Simulation summary

| compound | case | method | remark | result |
|---|---|---|---|---|
| low-cristobalite SiO₂(101) carrying 4.9 single silanol (≡Si–OH) sites per nm² | etch step (*CH2)2(*O)SiF + HF(g) → (*CH2)2SiF2 + *OH (HF breaking the Si-O back bond; CH2 in place of two of the site's O neighbours), 1.63 nm² cell | HSE06-D3(BJ)//r2SCAN+rVV10 | r2SCAN+rVV10 missed its lab check on barriers | energy barrier from the adsorbed reactants to the transition state 1.86 eV; ΔE‡ measured from the separated reactants 1.23 eV; energy barrier for the reverse reaction 1.28 eV |
| Si(111) whose top-layer Si atoms each carry one H | etch step (*Si)SiHF2 → *SiH + SiF2(g) (SiF2 leaving), 1.15 nm² cell | ωB97M-V//r2SCAN+rVV10 with a CCSD(T) cluster correction | r2SCAN+rVV10 missed its lab check on barriers | reaction barrier 2.45 eV; reverse activation barrier relative to the adsorbed products 0.93 eV |